Computed values

compound, symmetry, functional, result
Ga2GeSe5, Cmcm, r2SCAN, ρ_calc 4.539 g/cm^3; avg. NN distance rNN 2.403 Å; length of lattice vector a 5.812 Å; lattice parameter b 13.85 Å; c lattice constant 11.03 Å; average distance from the Se site to its first coordination shell 2.638 Å
monoclinic Al1 Cd2 Ga3 In2, C2/m, r2SCAN, ρ_calc 6.850 g/cm^3; avg. NN distance rNN 2.939 Å; average distance from the Cd site to its 12 nearest neighbors 3.178 Å